DFT results

According to SOGGA, intermetallic Ca2Rh(101) surface (space group I4/mcm, #140) (11.5 Å thick) has an electronic density of states near the Fermi level (within about 0.2 eV) of 0.639 states/eV per atom.